Simulation summary

At the r2SCAN level, Nb2O3 (niobium sesquioxide) (C2/c, #15) (at T = 600 K) (remark: metallic, and in good metals electrons carry most of the heat; by r2SCAN, their part is 11 W/(m K) at 300 K; the lattice part leaves out scattering by electrons, so may be too high) shows a lattice contribution to the thermal conductivity of 11 W m-1 K-1, an isotopically pure κ_ph of 11 W m-1 K-1, a lattice thermal conductivity including grain-boundary scattering (100 nm grains) of 7.2 W m-1 K-1, a lattice thermal diffusivity of 3.1 mm²/s, a ρc_v of 3.40 MJ/(m³ K) and an anharmonic phonon line width in % of frequency (heat-capacity-weighted average) of 1.5.